Computed values

r²SCAN+U predicts that MnTeO3 in Pnma, No. 62 has a magnetization M of 0.00 μB per atom.
r²SCAN+U gives 6H-BaCrO3 in P6_3/mmc, No. 194 a magnetization M of 0.00 μB per atom.
r²SCAN predicts that Sr3Cu2O6 in I4/mmm has a magnetization M of 0.00 μB per atom.
r²SCAN predicts that RbPd2F5 in Imma, No. 74 has a magnetization M of 0.00 μB per atom.
r²SCAN gives Cu2OCl2 in Fddd a magnetization M of 0.00 μB per atom.
r²SCAN+U gives K2NiF4-type La2CoO4 a magnetization M of 0.00 μB per atom.
r²SCAN+U+rVV10 gives MgCr2F12 in P-1, No. 2 a magnetization M of 0.13 μB per atom.
r²SCAN+U gives rhombohedral LaNiO3 a magnetization M of 0.20 μB per atom.
r²SCAN gives NiAl2Cr3S8 in R3m, No. 160 a magnetization M of 0.00 μB per atom.
r²SCAN+U predicts that Ti15VO24 in P1, No. 1 has a magnetization M of 0.00 μB per atom.
r²SCAN gives Ag2CrO2 in P-3m1, No. 164 a magnetization M of 0.55 μB per atom.
r²SCAN+U predicts that BaCoTeO6 in C2, No. 5 has a magnetization M of 0.00 μB per atom.